DFT results

Crystal & Space group & System & Theory & Result \\
\hline
tetragonal NiPdSc$_{2}$ & P4/mmm & - & optB88-vdW & V/N 16.8 Å³ per atom \\
Rb2Li2TeSe & Imma & +1% uniaxial strain along [001] & r2SCAN meta-GGA & V/N 29.9 Å³ per atom \\
tetragonal Cu$_{2}$I$_{4}$Ni & I$\bar{4}$2m & - & DFT (PBEsol) & volumetric mass density 5.858 g/cc; ⟨d$_{NN}$⟩ 2.520 Å; unit cell dimension a 5.835 Å; cell parameter along the c axis 11.55 Å; average nearest-neighbor distance at the 4-coordinate Ni site 2.507 Å \\
trigonal Ga$_{3}$InPSb$_{3}$ & P3m1 & +1% uniaxial deformation along [0001] & PET-OMat-S (machine-learned potential) & V/N 29.4 Å³ per atom \\